Calculated properties

* NiSi₂ (nickel disilicide) (space group Fm3̄m), substitutional cobalt impurity at the silicon site: r2SCAN (remark: not checked against measurements; the real crystal may never be dilute in its defects; its electronic state is unsure) formation energy relative to that of Co's most stable site (extreme Ni-rich limit, where a native defect costs no energy) 1.40 eV, formation energy relative to that of Co's most stable site (extreme Si-rich limit, where a native defect costs no energy) 3.64 eV, formation energy relative to that of Co's most stable site (chemical potentials midway between their two extremes) 2.52 eV
* Al₃Ni₂ (space group P3̄m1), substitutional cobalt impurity at the aluminum site, aluminum site, Wyckoff 1a: PBEsol (remark: not checked against measurements) formation energy relative to that of Co's most stable site (extreme Ni-rich limit, where a native defect costs no energy) 2.18 eV, formation energy relative to that of Co's most stable site (extreme Al-rich limit, where a native defect costs no energy) 3.56 eV, formation energy relative to that of Co's most stable site (chemical potentials midway between their two extremes) 2.80 eV